First-principles data

When V3CrRh20 (Fmm2) is calculated with GAM (remark: doubtful: it includes the strain energy of another functional's geometry), the ΔE_mix vs. P-62m CrRh5 and P-62m VRh5 is -1.258 meV/atom.
We ran r²SCAN+SOC on neutral hydrogen in an interstitial position in Hf2 Sc7 (No. 162) (27-atom cell) and found that its average DOS within approximately ±0.4 eV of the Fermi level is 1.419 states/eV per atom.
When a phosphorus dopant on a sulfur site (5-fold site) in Au1 La1 S2 (No. 57) (1 in 16) is calculated with DFT-PBEsol (remark: doubtful), the M_tot per cell is 0.181 μB and the largest atomic spin magnetic moment is 0.036 μB.
We ran DFT-PBEsol on the Be1 Te2 Zn1 (11-20) surface (No. 156) (6.2 Å film) and found that its conduction band minimum below the vacuum level is 3.9 eV.
When a tin dopant on a platinum site in Cu3Au-type CrPt3 (1 in 24) is calculated with hybrid DFT (HSE06) (remark: doubtful), the M_tot per cell is 26.09 μB.
When ordered YCu2Al0.5Ga1.5 (No. 38) is calculated with PET-OMAD-S (machine-learned potential), the Voigt–Reuss–Hill shear modulus is 32.45 GPa, the isotropic Young's modulus in the Voigt–Reuss–Hill (VRH) scheme is 87.38 GPa, the frequency of the highest optical mode at Γ in the computed cell is 322.1 1/cm, the ΔE_mix vs. I4/mmm YCu2Ga2 and I4/mmm YCu2Al2 is -2.969 meV/atom, the polycrystalline Poisson's ratio ν (Hill average) is 0.346 and the aggregate compressional wave velocity VP is 4.551 km/s.
We ran r²SCAN+SOC on the (010) surface of TaPd6Cu5 (Cmmm) (11.8 Å film) and found that its average DOS within approximately ±0.2 eV of the Fermi level is 0.312 states/eV per atom.
When a silver dopant on a palladium site in Pd1 Rh7 (No. 225) (1 in 4) is calculated with MS-B86bl, the average DOS within approximately ±0.4 eV of the Fermi level is 1.453 states/eV per atom.
We ran hybrid DFT (HSE06) on a neutral copper vacancy (site 2 of 2) in Cu3 La4 O4 S4 (No. 42) (30-atom cell) (remark: doubtful: the run may have ended in a false, metastable or unconverged electronic or spin state) and found that its average DOS within approximately ±0.4 eV of the Fermi level is 0.339 states/eV per atom.
When the Mo1 Ni1 O4 (110) surface (No. 63) (14.1 Å film) is calculated with DFT (r2SCAN), the E_vac − E_VBM is 5.3 eV.
We ran DFT (r2SCAN) on Al1 Na1 Se2 (No. 122) and found that its harmonic mean of the directional hole effective masses is 0.637 mₑ, its Voigt–Reuss–Hill shear modulus is 10.85 GPa, its isotropic Young's modulus in the Voigt–Reuss–Hill (VRH) scheme is 29.28 GPa, its elastic constant C11 is 69.28 GPa, its elastic constant C12 is 25.03 GPa and its elastic constant C13 is 28.76 GPa.
We ran DFT (r2SCAN) on a bismuth dopant on a molybdenum site (site 2 of 2) in Mo2 S8 Ta1 V1 (No. 25) (1 in 4) (remark: doubtful: the cells may be in different spin or electronic states, so their differences needn't come from the stated change) and found that its average DOS within approximately ±0.4 eV of the Fermi level is 0.382 states/eV per atom.
We ran DFT-PBEsol on Co1 Fe5 Hf6 (No. 71) and found that its heat of formation is -0.3 eV/atom.
When the Li2 O3 Sn1 (100) surface (No. 36) (15.1 Å film) is calculated with optB88-vdW (remark: doubtful: it includes the strain energy of another functional's geometry), the specific surface energy is 0.8 J m-2.
When the Ag3 Al3 Cu2 (11-20) surface (No. 156) (7.1 Å film) is calculated with hybrid DFT (HSE06), the average DOS within approximately ±0.2 eV of the Fermi level is 0.239 states/eV per atom.
When Br3 Cl1 Fr1 K2 Rb1 (No. 6) is calculated with DFT (r2SCAN), the avg. distance from Cl to its 6 NNs is 3.366 Å and the avg. distance from Br to its 6 NNs is 3.437 Å.